Computed values

Q: What does DD-PBE0 give for F_O in low-density a-InGaZnO<sub>4</sub> (4.75 g/cm³) (at an O site originally bonded to Ga at 1.86 Å, Ga at 1.89 Å, In at 2.23 Å) (remark: a learned potential made the glass; not checked against measurements; one site in one model)?
A: The Fermi level, counted upwards from the conduction band minimum, at which the ion takes two electrons and parts into a neutral O vacancy and a distant ion (charge +1) is -0.16 eV.